DFT results

When polar orthorhombic (Pca21) Hf0.5Zr0.5O2 with Be on 3.12% of the cation sites and compensating vacancies on 1.56% of the O sites (stress-free, one quasi-random Zr16Hf15BeO63 cell, single domain, axis 1 the long one and 3 along the polarization as counted from fluorite) is calculated with GGA-PBEsol (remark: not checked against measurements), the piezoelectric constant e33 is -1.31 C/m², the piezoelectric constant e31 is -1.34 C/m², the piezoelectric constant e32 is -1.49 C/m², the piezoelectric constant e15 is -0.20 C/m² and the piezoelectric constant e24 is 0.71 C/m².
We ran one-shot HSE06 on r2SCAN+rVV10 orbitals and geometries on a polar o-phase (Pca21) ZrO$_{2}$ (001) film with 4 layers of metal ions and vacuum on both sides ([001] polar axis, adsorbate-free, equilibrium in-plane lattice, areas and face polarity taken before relaxation) (remark: not checked against measurements; the film left that phase as it relaxed, and what it became depends on the search) and found that its excess energy per surface area (mean of both faces, relative to the crystal) is 0.731 J/m² and its energy relative to the bulk monoclinic (P21/c) phase is 366.7 meV per cation.
We ran LAK on r2SCAN geometries on an O atom (bonded to 1 In, 1 Ga and 1 Zn; 3.23 Å from the defect) at interstitial H (charge -1; as H on metal; nearest metals In at 1.8 Å, Zn at 1.9 Å, Zn at 2.1 Å, Zn at 2.3 Å and In at 3.2 Å) in InGaZnO$_{4}$ (amorphous, quench rate = 3 K/ps) (remark: such values missed their lab check; a learned potential made the glass; usually not the lowest form at this charge; includes a lasting rearrangement of the glass) and found that its quadrupole coupling C_Q of ¹⁷O is 3.02 MHz.
We ran ωB97M-V/SMD//B3LYP-D4 on the first transition state in the aqueous cleavage of the Si-C bond of Si(OH)3-CH2SiH3 (a cluster model of SiC or SiCO) by HF2⁻ (1 further explicit water, etchant at 1 mol/L, associative path; at this point: Si-F forms) and found that its Si-C Wiberg bond order (bond to the leaving group) is 0.74, its intrinsic atomic orbital charge on the central Si is 1.82 e, its intrinsic atomic orbital charge on the leaving C is -1.12 e and its Si-F Wiberg bond order (forming bond) is 0.23.
We ran LAK on r2SCAN geometries on an In atom (neighbours O at 2.06, 2.09, 2.09 and 2.10 Å; nearest metal Ga at 3.18 Å; 2.3 Å from the defect) at an O vacancy (charge +1; the missing O was bonded to 4 In; nearest metals In at 2.0 Å, In at 2.3 Å, In at 2.6 Å, In at 3.4 Å and In at 3.9 Å) in In-Ga-O in the amorphous phase (In:Ga at. ratio 3:1) (remark: not checked against measurements; a learned potential made the glass; it may ionize in a larger cell; the isotropic part lacks core polarization; this form is never the stable one in HSE06) and found that its isotropic ¹¹⁵In hyperfine coupling is 496 MHz, its principal ¹¹⁵In hyperfine value (smallest in size) is 475 MHz, its principal ¹¹⁵In hyperfine value (middle in size) is 477 MHz and its principal ¹¹⁵In hyperfine value (largest in size) is 538 MHz.
When polar orthorhombic (Pca21) HfO2 with Ti on 6.25% of the cation sites ((111) film at -1% biaxial strain, one quasi-random Hf30Ti2O64 cell, uniform polarization reversal with the polar and spacer layers swapping roles) is calculated with GGA-PBEsol (remark: the same calculation in r2SCAN+rVV10 missed its lab check; real films switch at far lower fields), the intrinsic coercive field from the path's steepest slope (forward) is 11.4 MV/cm and the intrinsic coercive field from the path's steepest slope (backward) is 11.4 MV/cm.
When gaseous MoCl4(NCMe) (name: (acetonitrile)tetrachloromolybdenum) is calculated with binary-encounter-Bethe (BEB) theory on Hartree-Fock orbitals with an ωB97M-V threshold (remark: not checked against measurements; Hartree-Fock's electronic state may differ from DFT's), the electron-impact ionization rate coefficient (Maxwellian electrons, kT = 2 eV) is 5.6e-16 m³/s, the electron-impact ionization rate coefficient (Maxwellian electrons, kT = 3 eV) is 4.4e-15 m³/s, the electron-impact ionization rate coefficient (Maxwellian electrons, kT = 5 eV) is 2.9e-14 m³/s and the electron-impact ionization rate coefficient (Maxwellian electrons, kT = 10 eV) is 1.5e-13 m³/s.
When an interstitial La atom in fluorinated silicate glass (SiOF) containing 7% F (q = +2, E$_{F}$ = E$_{g}$/2 above the VBM, average of the lowest-energy sites of all cells) is calculated with DD-PBE0 on r2SCAN geometries (remark: not checked against measurements; the glass is a bond-switching model), the solution energy (against a free La atom) is -5.38 eV.
We ran r2SCAN+rVV10 on tricarbonyl(2,3-dimethylbutadiene)ruthenium adsorbed on amorphous Al2O3 with 7.2 OH per nm² (0.90 intact molecules per nm²) (remark: one small patch, and a learned potential made the glass; the surface is metastable, as it has a lower form) and found that its shortest bond from adsorbate O to surface Al is 2.42 Å, its largest change in Ru-C bond length on adsorption is 0.028 Å and its largest change in C-O bond length on adsorption is 0.012 Å.
When NH$_{3}$ adsorbed on Ru/Si-terminated CsCl-type RuSi(110) is calculated with detailed balance with unit sticking on optB88-vdW//rev-vdW-DF2 (remark: the same calculation in rev-vdW-DF2 missed its lab check on binding energies), the log10 of the desorption rate constant in s⁻¹ (200 °C) is 6.1, the log10 of the desorption rate constant in s⁻¹ (300 °C) is 7.6 and the log10 of the desorption rate constant in s⁻¹ (400 °C) is 8.7.
We ran GGA-PBEsol on a 5-atom Ir cluster on bare RuO2(110) (lowest flat-lying form) (remark: the slab's magnetism may be an artefact) and found that its shortest Ir-Ir distance within the cluster is 2.35 Å, its shortest distance to a surface O atom is 1.90 Å, its net Bader charge on the cluster is 1.48 e, its net Hirshfeld spin moment on the cluster is 0.0 μB and its adhesion energy against the free cluster frozen in this shape (positive if bound) is 11.43 eV.
We ran r2SCAN+rVV10//rev-vdW-DF2 on I atom transfer from adsorbed TiI₄ to the Si-terminated C54-TiSi₂(111) surface, leaving TiI₃* (remark: the same calculation in rev-vdW-DF2 missed its lab check; the saddle has no imaginary mode on a rigid slab; the saddle is mainly another motion than the bond's breaking) and found that its activation barrier from the adsorbed reactant is 0.07 eV and its energy of the transition state relative to the gas-phase reactant is -1.37 eV.